Task: estimate the r²SCAN-D4//ωB97X-D3(BJ) result for the gas-phase dissociative ionization e⁻ + TiHF → TiF + H⁺ + 2 e⁻ (remark: not checked against measurements).
Answer: thermodynamic threshold (T = 0 K) 16.35 eV

Q: What does CCSD(T)//ωB97X-D3(BJ) give for the gas-phase dissociative electron attachment e⁻ + BMe(OMe)2 → B(OMe)2 + CH3⁻ (remark: not checked against measurements)?
A: The thermodynamic threshold (T = 0 K) is 4.45 eV.

Task: estimate the ωB97M-V//ωB97X-D3(BJ) result for the gas-phase dissociative ionization e⁻ + InCl3(NCMe) → InCl3 + MeCN⁺ + 2 e⁻ (NCMe: acetonitrile) (remark: not checked against measurements).
Answer: thermodynamic threshold (T = 0 K) 12.80 eV

Q: What does CCSD(T)//ωB97X-D3(BJ) give for the dissociative attachment process e + IrO2F2 → F⁻ + IrO2F in the gas phase (remark: not checked against measurements; some of this molecule's thresholds have a large triples correction)?
A: The thermodynamic threshold (T = 0 K) is -1.47 eV.

Q: What does B2GP-PLYP-D3(BJ)//ωB97X-D3(BJ) give for the reaction Nb(SiH3)Cl4(g) + e⁻ → NbCl4⁺(g) + SiH3(g) + 2e⁻ (remark: not checked against measurements)?
A: The thermodynamic threshold (T = 0 K) is 9.18 eV.

Task: estimate the r²SCAN-D4//ωB97X-D3(BJ) result for the gas-phase ion-pair formation e⁻ + Mo(CO)2(PH3) → Mo(CO)(PH3)⁻ (rearranged) + CO⁺ + e⁻ (remark: not checked against measurements).
Answer: thermodynamic threshold (T = 0 K) 14.31 eV

Q: What does B2GP-PLYP-D3(BJ)//ωB97X-D3(BJ) give for the gas-phase ion-pair formation e⁻ + LuCl → Lu⁺ + Cl⁻ + e⁻ (remark: not checked against measurements)?
A: The thermodynamic threshold (T = 0 K) is 7.36 eV.

Task: estimate the B2GP-PLYP-D3(BJ)//ωB97X-D3(BJ) result for the gas-phase dissociative electron attachment e⁻ + AlHMe → AlH⁻ + CH3 (remark: not checked against measurements).
Answer: thermodynamic threshold (T = 0 K) 1.83 eV

Q: What does PBE0-D3(BJ)//ωB97X-D3(BJ) give for the gas-phase dissociative ionization e⁻ + SiF3(dmae) → SiF2(dmae) + F⁺ + 2 e⁻ (dmae: 2-dimethylaminoethoxo) (remark: not checked against measurements)?
A: The thermodynamic threshold (T = 0 K) is 23.99 eV.

Task: estimate the r²SCAN-D4//ωB97X-D3(BJ) result for the gas-phase dissociative ionization e⁻ + SiH(OMe)3 → Si(OMe)3⁺ + H + 2 e⁻ (remark: not checked against measurements).
Answer: thermodynamic threshold (T = 0 K) 10.11 eV

Q: What does B2GP-PLYP-D3(BJ)//ωB97X-D3(BJ) give for OH⁺ formation from gas-phase H2O (e⁻ + H2O → OH⁺ + H + 2e⁻) (remark: not checked against measurements)?
A: The thermodynamic threshold (T = 0 K) is 17.85 eV.

Q: What does B2GP-PLYP-D3(BJ)//ωB97X-D3(BJ) give for the gas-phase dissociative ionization e⁻ + InMe2(SiMe3) → InMe2⁺ + SiMe3 + 2 e⁻ (remark: not checked against measurements)?
A: The thermodynamic threshold (T = 0 K) is 8.44 eV.

Q: What does r²SCAN-D4//ωB97X-D3(BJ) give for the gas-phase dissociative electron attachment e⁻ + Hf(CH2SiMe3)Cl3 → Hf(CH2SiMe3)Cl2⁻ + Cl (remark: not checked against measurements)?
A: The thermodynamic threshold (T = 0 K) is 4.48 eV.

Q: What does B2GP-PLYP-D3(BJ)//ωB97X-D3(BJ) give for the gas-phase dissociative electron attachment e⁻ + GaCl2(OSiMe3) → GaCl2⁻ + OSiMe3 (remark: not checked against measurements)?
A: The thermodynamic threshold (T = 0 K) is 1.55 eV.

Q: What does PBE0-D3(BJ)//ωB97X-D3(BJ) give for the gas-phase dissociative electron attachment e⁻ + GeMe(NH2)2 → Ge(NH2)2 + CH3⁻ (remark: not checked against measurements)?
A: The thermodynamic threshold (T = 0 K) is 1.17 eV.

Task: estimate the r²SCAN-D4//ωB97X-D3(BJ) result for dissociative electron attachment to gas-phase SiOClBr yielding SiOBr⁻ + Cl (remark: not checked against measurements).
Answer: thermodynamic threshold (T = 0 K) 1.15 eV